BEEF-vdW on rev-vdW-DF2 geometries gives an ordered monolayer of the carboxylic acid C19H38O2 (R-COOH → RCOO* + ½ H2, R = octadecyl) on uncoated RuAl(110) substrate (molecular coverage 3.19 nm⁻², 2 per periodic cell) (remark: this kind of calculation missed its lab check; r2SCAN+rVV10's magnetism here may be an artefact; such changes were mostly too negative) a work function shift relative to the uncoated surface of -0.96 eV.
optB88-vdW on rev-vdW-DF2 geometries gives an ordered monolayer of the phosphonic acid C10H6F17O3P (R-PO(OH)2 → RPO3H* + ½ H2, R = 1H,1H,2H,2H-perfluorodecyl) on pristine Ta-terminated θ-TaN (0001) surface (molecular coverage 3.84 nm⁻², 2 per periodic cell) (remark: this kind of calculation missed its lab check; such changes were mostly too negative; noisy by about 0.05 eV; a head's P has sunk onto the metal, so it's no plain phosphonate; a packing that reacted further is lower, so the layer may not last; a proton has passed between the heads, so the equation gives their average form) a work function shift relative to the uncoated surface of -0.16 eV.
r2SCAN+rVV10 on rev-vdW-DF2 geometries gives an ordered monolayer of the phosphonic acid C7H9O3P (R-PO(OH)2 → RPO3H* + H*, R = benzyl, H* on a surface anion) on bare rutile SnO2(110) (molecular coverage 2.33 nm⁻², 1 per periodic cell) (remark: this kind of calculation missed its lab check; sensitive to the slab's thickness; such changes were mostly too negative; protons moved, so the layer isn't quite the equation's product) a work function shift relative to the uncoated surface, from the vacuum potential step in the absence of band bending of -0.97 eV.
r2SCAN+rVV10 on rev-vdW-DF2 geometries predicts that an ordered monolayer of the amine C4H11N (R-NH2 → RNH2*, R = butyl) on bare rutile TiO2(110) (molecular coverage 5.23 nm⁻², 2 per periodic cell) (remark: this kind of calculation missed its lab check; sensitive to the slab's thickness; such changes were mostly too negative; not every molecule is bonded to the surface) has a work function shift relative to the uncoated surface, from the vacuum potential step in the absence of band bending of -1.83 eV.